First-principles data

- MgLuZn (P-62m): HSE bulk modulus B0 56 GPa
- cubic Ca3PCl3: PET-OMAD-S (machine-learned potential) bulk modulus B0 44 GPa
- Ba2As (Fm-3m): GGA-PBEsol bulk modulus B0 30 GPa
- InBP2 (R3m): PET-OMAD-S (machine-learned potential) bulk modulus B0 88 GPa